Simulation summary

PtP (space group R-3m) was studied in SCAN, where its electronic density of states near the Fermi level (within about 0.2 eV) equals 0.480 states/eV per atom and its average v_F equals 6.570 10⁵ m/s.